Computed values

According to DFT (r2SCAN), a N_i-Bi_Si pair in Si-I (charge 0) (remark: such values missed their lab check; one k-point can split like atoms by about 0.3 eV; the frozen core may make Si's shifts 10 to 20% too large) has a Si 2p EB(defective) − EB(pristine) in the initial-state picture for an atom 1.0 Å from the defect centre of 0.38 eV, a Si 2p EB(defective) − EB(pristine) in the initial-state picture for an atom 1.8 Å from the defect centre of -0.16 eV, an initial-state EB(defective) − EB(pristine) for Si 2p, averaged over 2 atoms 2.9 Å from the defect center of -0.03 eV, an initial-state EB(defective) − EB(pristine) for Si 2p, averaged over 2 atoms 3.4 Å from the defect center of -0.17 eV, an initial-state EB(defective) − EB(pristine) for Si 2p, averaged over 2 atoms 3.7 Å from the defect center of 0.14 eV and a Si 2p EB(defective) − EB(pristine) in the initial-state picture for an atom 3.9 Å from the defect centre of 0.04 eV.
According to DFT (r2SCAN), P on Si's site in β-Si3N4 in P63/m (charge -1) (remark: such values missed their lab check) has a Si 2p EB(defective) − EB(pristine) in the initial-state picture for an atom 3.5 Å from the defect centre of -1.50 eV, a N 1s EB(defective) − EB(pristine) in the initial-state picture for an atom 3.6 Å from the defect centre of -0.78 eV, a Si 2p EB(defective) − EB(pristine) in the initial-state picture for an atom 3.6 Å from the defect centre of -1.52 eV, a N 1s EB(defective) − EB(pristine) in the initial-state picture for an atom 3.7 Å from the defect centre of -0.32 eV, a N 1s EB(defective) − EB(pristine) in the initial-state picture for an atom 4.0 Å from the defect centre of -0.71 eV and an initial-state EB(defective) − EB(pristine) for N 1s, averaged over 2 atoms 4.8 Å from the defect center of -0.74 eV.
At the DFT (r2SCAN) level, the Hf_Si defect in alpha-quartz SiO2 (charge 0) (remark: such values missed their lab check; the frozen core may make Si's shifts 10 to 20% too large) shows a Si 2p EB(defective) − EB(pristine) in the initial-state picture for an atom 3.2 Å from the defect centre of -0.21 eV and an initial-state EB(defective) − EB(pristine) for Si 2p, averaged over 3 atoms 3.3 Å from the defect center of -0.25 eV.
According to DFT (r2SCAN), a N_i-C_i pair in 4H-SiC (4H polytype, charge -1, on the C site with 4 Si at 1.89 Å) (remark: such values missed their lab check; the frozen core may make Si's shifts 10 to 20% too large) has a Si 2p EB(defective) − EB(pristine) in the initial-state picture for an atom 1.3 Å from the defect centre of -1.30 eV, a Si 2p EB(defective) − EB(pristine) in the initial-state picture for an atom 2.3 Å from the defect centre of -0.78 eV, a Si 2p EB(defective) − EB(pristine) in the initial-state picture for an atom 2.5 Å from the defect centre of -0.80 eV, a Si 2p EB(defective) − EB(pristine) in the initial-state picture for an atom 2.8 Å from the defect centre of -0.63 eV, a Si 2p EB(defective) − EB(pristine) in the initial-state picture for an atom 3.0 Å from the defect centre of -0.67 eV and a Si 2p EB(defective) − EB(pristine) in the initial-state picture for an atom 3.1 Å from the defect centre of -0.04 eV.
According to DFT (r2SCAN), an O_i-F_i pair in zinc blende SiGe in F-43m (an ordered alloy, charge +1) (remark: such values missed their lab check; one k-point can split like atoms by about 0.3 eV; the frozen core may make Si's shifts 10 to 20% too large) has a Si 2p EB(defective) − EB(pristine) in the initial-state picture for an atom 1.1 Å from the defect centre of 1.09 eV, an initial-state EB(defective) − EB(pristine) for Si 2p, averaged over 2 atoms 3.4 Å from the defect center of 0.39 eV, a Si 2p EB(defective) − EB(pristine) in the initial-state picture for an atom 3.7 Å from the defect centre of 0.28 eV, an initial-state EB(defective) − EB(pristine) for Si 2p, averaged over 3 atoms 4.0 Å from the defect center of 0.29 eV, an initial-state EB(defective) − EB(pristine) for Si 2p, averaged over 2 atoms 4.1 Å from the defect center of 0.14 eV and a Si 2p EB(defective) − EB(pristine) in the initial-state picture for an atom 4.5 Å from the defect centre of 0.26 eV.
At the DFT (r2SCAN) level, an O_N-O_N pair in sinoite (Si2N2O) (charge -2) (remark: such values missed their lab check; the frozen core may make Si's shifts 10 to 20% too large) shows a Si 2p EB(defective) − EB(pristine) in the initial-state picture for an atom 1.3 Å from the defect centre of -2.29 eV, a Si 2p EB(defective) − EB(pristine) in the initial-state picture for an atom 1.6 Å from the defect centre of -1.21 eV, a Si 2p EB(defective) − EB(pristine) in the initial-state picture for an atom 2.5 Å from the defect centre of -2.48 eV, a Si 2p EB(defective) − EB(pristine) in the initial-state picture for an atom 2.9 Å from the defect centre of -2.04 eV, a Si 2p EB(defective) − EB(pristine) in the initial-state picture for an atom 3.0 Å from the defect centre of -1.15 eV and a Si 2p EB(defective) − EB(pristine) in the initial-state picture for an atom 4.2 Å from the defect centre of -1.19 eV.